Computed values

## HgCdTe2 (P3m1)
GW (G₀W₀@HSE06) results
calculated band gap: 0.81 eV

## monoclinic PbYbF5 (#15)
hybrid DFT (HSE06) results
calculated band gap: 5.29 eV

## trigonal BaTi8S16 (#164)
r2SCAN+rVV10 results
calculated band gap: 0.00 eV

## cubic RbKTe (#216)
r2SCAN+rVV10 results
calculated band gap: 2.36 eV

## cubic Tl6CdCl8 (#225)
r2SCAN+rVV10 results
calculated band gap: 2.75 eV

## monoclinic KCrP2S7 (#5)
hybrid DFT (HSE06) results
calculated band gap: 3.05 eV

## NaYCl4 (P2/c)
hybrid DFT (HSE06) results
calculated band gap: 6.04 eV

## KTl5Cl6 (C2/m)
hybrid DFT (HSE06) results
calculated band gap: 3.50 eV

## K3NbO(PO4)2 (P21/c)
hybrid DFT (HSE06) results
calculated band gap: 4.69 eV

## Co(VO)2(PO4)2 (P21/c)
hybrid DFT (HSE06) results
calculated band gap: 3.36 eV

## triclinic Mg2ScWO6 (#1)
hybrid DFT (HSE06) results
calculated band gap: 1.75 eV

## Ba6Te3SeI2 (C2/m)
r2SCAN+rVV10 results
calculated band gap: 0.00 eV